Calculated properties

Q: What does r2SCAN+rVV10 give for Ba₄SbTe₂ [I4₁/amd]?
A: The volume is 45 Å³ per atom.

Q: What does DFT (r2SCAN) give for Bi₂Pd₃P [Cmcm]?
A: The volume is 21 Å³ per atom.

Q: What does DFT (r2SCAN) give for SrRu2Al9 [P6/mmm]?
A: The volume is 19 Å³ per atom.

Q: What does DFT (r2SCAN) give for HgCu₃Cs₂F₁₂ [C2/m]?
A: The volume is 16 Å³ per atom.